Compound & Space group & Case & Theory & Result \\
\hline
Co1 Fe3 Ge3 Ni2 & No. 38 & - & DFT (r2SCAN) & density of states within about 0.4 eV of the Fermi level 0.641 states/eV per atom; spin polarisation near the Fermi level -50.93 %; largest spin moment on one atom 2.753 μB \\
Hf1 Se1 Te7 Zr3 & No. 6 & - & SCAN+rVV10 & density of states within about 0.4 eV of the Fermi level 0.218 states/eV per atom \\
Sc3AgIn2 & P-3m1 & - & DFT (r2SCAN) & density of states within about 0.4 eV of the Fermi level 0.739 states/eV per atom \\
NiAu3 & P4/mmm & Ag substituting for Au (next to 12 Au), 1 in 24 & DFT (r2SCAN) & density of states within about 0.4 eV of the Fermi level 0.846 states/eV per atom \\
La2 Mg1 Si2 & No. 127 & barium on the lanthanum site, 1 out of 12 & DFT-PBEsol & density of states within about 0.4 eV of the Fermi level 0.501 states/eV per atom \\
Ta15 W1 & No. 221 & vanadium on the tantalum site (site 1 of 4), 1 out of 30 & HSEsol & density of states within about 0.4 eV of the Fermi level 1.020 states/eV per atom \\
In4AlPSb4 & R3m & - & optPBE-vdW & density of states within about 0.4 eV of the Fermi level 0.057 states/eV per atom \\
LaCoGa6 & P4/mmm & - & vdW-DF3-opt1 & density of states within about 0.4 eV of the Fermi level 0.412 states/eV per atom \\
Al4 Co2 Cu1 Ni1 & No. 99 & rhodium on the cobalt site (site 2 of 2), 1 out of 8 & DFT-PBEsol & density of states within about 0.4 eV of the Fermi level 0.392 states/eV per atom; spin polarisation near the Fermi level 1.17 % \\
Nb5W2Mo5 & C2/m & neutral Nb vacancy (next to 6 Mo, 6 Nb and 2 W), 36-atom cell & DFT-PBEsol & density of states within about 0.4 eV of the Fermi level 0.695 states/eV per atom \\
Ca1 Ga8 Ni4 & No. 12 & - & HISS & density of states within about 0.4 eV of the Fermi level 0.242 states/eV per atom \\
Mo4 V3 & No. 148 & - & LDA (VWN) & density of states within about 0.4 eV of the Fermi level 0.746 states/eV per atom \\
Ir6 La1 Sn4 & No. 187 & neutral tin vacancy (6-fold site), 33-atom simulation cell & DFT-PBEsol & density of states within about 0.4 eV of the Fermi level 0.576 states/eV per atom \\
A15 Ta3Sn & - & lanthanum on the tantalum site, 1 out of 24 & DFT (r2SCAN) & density of states within about 0.4 eV of the Fermi level 0.866 states/eV per atom \\
Bi2 Ga1 In8 & No. 71 & - & r²SCAN+SOC & density of states within about 0.4 eV of the Fermi level 0.440 states/eV per atom \\
Y4P3Se & I4/mmm & neutral P interstitial, 32-atom cell & HISS & density of states within about 0.4 eV of the Fermi level 0.201 states/eV per atom \\